Formula & Case & Theory & Remark & Stable charge with the Fermi level at the VBM of amorphous InGaZnO4 [e] & Stable charge with the Fermi level at the CBM of amorphous InGaZnO4 [e] \\
\hline
substitutional carbon (C_O) with additional hydrogen near the a-SiO2/a-InGaZnO4 heterointerface & d_int = 1.2 Å (in a-SiO2, from interface #1) & DFT-r2SCAN & one site in one model; shallow levels aren't counted; the passivant doesn't stay bonded at the defect; includes a wider rearrangement of the stack & 7 & 0.00 \\
Ga on Hf's site near the interface of amorphous HfO2 on amorphous InGaZnO4 & 5.9 Å into the amorphous HfO2 from interface 2, at a site bonded to 7 O & DFT-HSE06 & one site in one model; shallow levels aren't counted & 1 & -1 \\